h-BN, pair made of B-site Al and B-site Al, at the measured lattice, charge +1, spin 1/2, about C2 symmetry, nucleus: B with 3 N at 1.43 to 1.47 Å, 3.89 Å from the atom with the most spin, mean of 2 alike by DFT-HSE06 (remark: in a test radical the isotropic part was over 25% off the all-electron value) -> principal ¹¹B hyperfine value (smallest in size) 0.42 MHz, principal ¹¹B hyperfine value (middle in size) 0.89 MHz, principal ¹¹B hyperfine value (largest in size) 4.92 MHz, core-polarization part of the isotropic ¹¹B hyperfine coupling -0.38 MHz